Computed values

- B4 Y1 in P4/mbm, calcium atom occupying an yttrium lattice site, 1 in 8: SG4 ΔE_sub 1.23 eV
- (100) As1 Dy1 O1 Ru1 surface in P4/nmm, 4.0 Å film: PBEsol+SOC E_surf 1.50 J/m^2
- (11-20) Al1 W2 surface in P-3m1, 6.6 Å film: r²SCAN+SOC WF 4.84 eV
- (11-20) Rh3 Sb1 Zn2 surface in P-3m1, 8.7 Å film: r²SCAN+SOC average DOS within approximately ±0.2 eV of the Fermi level 0.450 states/eV per atom
- Au1 P1 Se4 in P-1, germanium atom occupying a phosphorus lattice site, 1 in 6: r²SCAN+rVV10+SOC (remark: doubtful: it includes the strain energy of another functional's geometry) ΔE_sub 0.30 eV
- Ge1 Ni1 Zr1 in P6_3mc: r²SCAN+rVV10 mean atomic volume 15.7 Å³ per atom
- PtGe2 in Fm-3m: optB88-vdW lowest q = 0 optical phonon frequency ν_opt (minus sign if imaginary) 145.5 cm^-1
- Y3CoTe in P21/m, (010) surface, 11.6 Å film: PBEsol average DOS within approximately ±0.2 eV of the Fermi level 0.927 states/eV per atom
- (001) Cd3 Cl2 O2 surface in P2_1/c, 8.9 Å film: PBEsol E_surf 0.55 J/m^2
- HfSe2, sheet: PBEsol CBM depth below vacuum 5.03 eV
- La3 Si4 Y1 in Amm2: PBEsol mean atomic volume 23.9 Å³ per atom
- (110) Al2 Mo1 Ru3 surface in P4/mmm, 8.4 Å film: vdW-DF3-opt2 (remark: doubtful: it includes the strain energy of another functional's geometry) E_surf 2.67 J/m^2
- (100) Cs1 Rb1 S4 Sb2 surface in C2, 15.8 Å film: PBEsol CBM depth below vacuum 2.47 eV
- Cl2 Cu3 H6 Mg1 O6 in P-3m1, neutral lithium interstitial defect, 36-atom cell: r2SCAN maximum host-atom displacement 0.680 Å
- L12 Ni3Si, bismuth atom occupying a silicon lattice site, 1 in 8: HSE06 ΔE_sub 2.62 eV
- Ba4 O12 Pb1 Sn3 in Im-3m: r2SCAN lattice parameter a 8.340 Å
- Ca1 Pd12 Sn3 in P4/mmm, gold atom occupying a palladium lattice site (site 2 of 5), 4.17% Au: r²SCAN+SOC average DOS within approximately ±0.4 eV of the Fermi level 0.409 states/eV per atom
- Al3 Ca2 Se6 in C2/m: PBEsol formation energy -1.13 eV atom⁻¹
- Co13 V3 in Amm2, neutral cobalt antisite on the vanadium site (next to 10 Co and 2 V), 32-atom cell: r2SCAN (remark: doubtful) average DOS within approximately ±0.4 eV of the Fermi level 0.869 states/eV per atom, spin polarisation in the vicinity of the Fermi level -50.24 %, total magnetic moment per cell 38.36 μ_B, largest local spin magnetic moment μ_spin 2.029 μ_B
- Cd1 I4 Zn1 in P-4m2: SCAN+rVV10 theoretical widest band gap in the vicinity of the Fermi level 2.594 eV, theoretical HOMO-LUMO energy gap ΔE_HL 2.594 eV
- Cr1 F5 Mn1 in C2/c: HSE06 theoretical widest band gap in the vicinity of the Fermi level 3.844 eV, theoretical HOMO-LUMO energy gap ΔE_HL 3.844 eV, largest local spin magnetic moment μ_spin 4.396 μ_B
- (010) Bi1 In3 Se1 surface in P2_1/m, 8.9 Å film: HSE06 ionization potential 4.48 eV
- HfZrSn2O8 in Pm, neutral Zr-on-Sn antisite (site 1 of 2), 24-atom cell: HSE06@PBE theoretical widest band gap in the vicinity of the Fermi level 4.914 eV, theoretical HOMO-LUMO energy gap ΔE_HL 4.914 eV
- (001) Ga1 H2 K1 surface in Cmcm, 9.0 Å film: HSE06 (remark: doubtful: it includes the strain energy of another functional's geometry) E_surf 0.56 J/m^2